Compound & Space group & measured & Method & B0 [GPa] \\
\hline
Ti2AlN & P63/mmc & bulk modulus 169 GPa (MAX phase) & revPBE & 150 \\